KTiW3Si8N16 [P-6m2] by r2SCAN+rVV10 → rigidity modulus 58 GPa, modulus of elasticity 148 GPa
nickel cobalt telluride NiCo4Te4 [P-1] by r2SCAN meta-GGA → rigidity modulus 15 GPa, modulus of elasticity 41 GPa
rubidium tantalum tungsten sulfide Rb3Ta3W13S32 [P-6] by HSE06 hybrid DFT → calculated band gap with SOC 1.93 eV
Sr2TiGeO6 [P4/mmm] by DFT-LDA → formation enthalpy -3.08 eV per atom
barium gallium tantalum oxide Ba2GaTaO6 [Fm-3m], (2 1 1) slab by r2SCAN meta-GGA (remark: may be polar) → γ_surf 1.59 J m-2
nickel iridium platinum boride Ni3IrPt6B [Cmcm] by r2SCAN meta-GGA → maximum local moment m_max 1.03 μB, net magnetization 0.37 T, magnitude of the spin polarisation of the Fermi-level density of states 42 %, energy gain of the FM state over the most stable alternative spin configuration 10 meV per magnetic atom
iridium [C2/m] by r2SCAN meta-GGA → formation enthalpy 0.07 eV per atom
cesium tungstate (0 1 3) [Pnma] by r2SCAN meta-GGA → γ_surf 0.23 J m-2
Y-Os-Al compound YOsAl2 [Cmcm], (0 1 0) slab by RPBE (remark: on (010), next to Al, Os and Y) → dissociative adsorption barrier of gas-phase N2 (RPBE) 0.57 eV, RPBE energy barrier for N2 dissociation from the molecularly adsorbed state 1.13 eV, N2 dissociation TS energy (RPBE) 0.57 eV, E_ads(dissociated N2, adjacent fragments, RPBE) -1.11 eV
manganese silicide Mn5Si [C2/m] by r2SCAN meta-GGA → maximum local moment m_max 3.54 μB, net magnetization 0.00 T, magnitude of the spin polarisation of the Fermi-level density of states 0.00 %
copper tantalum oxide CuTaO3 [R-3c] by r2SCAN+rVV10 → B0 242 GPa
barium silver antimonide Ba2AgSb [Fm-3m], (1 1 1) slab by r2SCAN+rVV10 → γ_surf 0.58 J m-2
AgVMoTeO8 [C2] by r2SCAN meta-GGA → calculated Eg 2.12 eV
RhCuZn2Sb2 [I-42d], (213) surface by r2SCAN+rVV10 → γ_surf 1.16 J m-2
MgTiPd2 [Fm-3m], (331) surface by r2SCAN meta-GGA → γ_surf 1.52 J m-2
Ti13Nb4O4N15 [P-3m1] by r2SCAN meta-GGA → volumetric mass density 5.76 g/cm³, energy relative to competing phases 69 meV/atom, cohesive energy (E_coh) 6.69 eV per atom, electronic DOS g(EF) 0.37 per eV per atom
NaLa12Sn2VO24 [R-3] by r2SCAN meta-GGA → formation enthalpy -3.26 eV per atom
BiFeO4 [I41md], (211) surface by r2SCAN+U+rVV10 → γ_surf 1.27 J m-2
K27NaLi4Si32 [R3] by HSE06 hybrid DFT → calculated smallest direct band-gap energy Eg,dir 2.24 eV
Ta-W-Ir compound TaW2Ir [P4/nmm] by r2SCAN meta-GGA → rigidity modulus 93 GPa, modulus of elasticity 252 GPa
scandium iridium molybdenum oxide ScIrMo2O8 [Immm] by r2SCAN+U → volume 11.3 Å³ per atom
tantalum tungsten nitride Ta3W8N16 [P-3m1], spin-paired calculation by r2SCAN meta-GGA → volumetric mass density 12.03 g/cm³, cohesive energy (E_coh) 6.47 eV per atom, electronic DOS g(EF) 0.43 per eV per atom
AcAt3 (23-50) [P63/m] by r2SCAN+rVV10 (remark: perhaps lowered by a distortion) → γ_surf 0.20 J m-2
rhodium titanium chloride RhTiCl7 [Pnnn] by r2SCAN+U → rigidity modulus 7 GPa, modulus of elasticity 19 GPa